1. YCuGe$_{3}$ (P2/m): r2SCAN N(E$_{F}$) 0.19 per eV per atom
2. PdCuAg$_{2}$ (P4/mmm): r2SCAN N(E$_{F}$) 0.33 per eV per atom
3. LuNiPb (P-62m): r2SCAN N(E$_{F}$) 0.34 per eV per atom
4. YbNiAl (P-62m): r2SCAN N(E$_{F}$) 1.10 per eV per atom
5. La$_{2}$Ir (P-3m1): r²SCAN+rVV10 N(E$_{F}$) 0.80 per eV per atom
6. ScZrPd2 (P4/mmm): r2SCAN N(E$_{F}$) 0.82 per eV per atom
7. Rh$_{2}$Ir (I4/mmm): r2SCAN N(E$_{F}$) 1.05 per eV per atom
8. YRh$_{5}$ (P6/mmm): r2SCAN N(E$_{F}$) 1.16 per eV per atom